Simulation summary

r²SCAN+rVV10 predicts that non-crystalline Al2O3 (110-atom supercells, 5 samples) (remark: a learned potential made the glass) has a density of 3.18 g/cm³.
ωB97M-V/SMD//B3LYP-D4 gives the first transition state in the aqueous oxidation of the Si-Ge bond of SiH2(OH)-Ge(SiH3)3 (a cluster model of SiGe) by H2O2 (3 further explicit waters, etchant at 1 mol/L, multistep oxidation; at this point: Si-O forms and H transfer) a Wiberg bond index (WBI) for the Si-Ge bond to the departing group of 0.87, an IAO-derived charge of the silicon center of 0.96 e, an IAO charge q(Ge) of the leaving atom of -0.34 e and a Si-O WBO (bond being formed) of 0.34.